Simulation summary

With r2SCAN meta-GGA, we obtain for the (10-13) surface of Mo5Ga in P-3m1 a work function φ of 4.21 eV.